## tetragonal HfZrPd2Cu2Al2 (P-4m2, #115)
PBEsol results
lowest zone-center optical phonon frequency (negative if imaginary): 37.70 1/cm
phonon contribution to the basal-plane electrical resistivity at 300 K: 40.20 uOhm cm
phonon-induced electrical resistivity in the c direction at 300 K: 40.91 uOhm cm
electron-phonon coupling parameter: 0.515
electron mean free path at 300 K: 4.574 nm

## A7 Sb, strained +2.25% in shear between [1-100] and [0001]
PET-OMAD-S (machine-learned potential) results
lowest zone-center optical phonon frequency (negative if imaginary): 86.35 1/cm

## orthorhombic Sb2GeO5 (Cmc21, #36)
MACE-MPA-0 (machine-learned potential) results
lowest zone-center optical phonon frequency (negative if imaginary): 31.01 1/cm

## Pd3Ga (Pm-3m)
LDA results
lowest zone-center optical phonon frequency (negative if imaginary): 121.2 1/cm